Simulation summary

A (110)-oriented film of SrCaAuAg (t ≈ 8 Å, outermost Ag atoms replaced with Cu) was studied in rev-vdW-DF2, where its calculated energy gap equals 0.0 eV. The (001) surface of Nb6Mo5Ru (Immm) (20.3 Å film) was studied in HSE06, where its calculated energy gap equals 0.0 eV. Within HSE12s, TaVSi (001) (No. 62) (film thickness 7.8 Å) is found to have a calculated energy gap of 0.0 eV. W₂IrPt (No. 123) was studied in HSE12s, where its calculated energy gap equals 0.0 eV.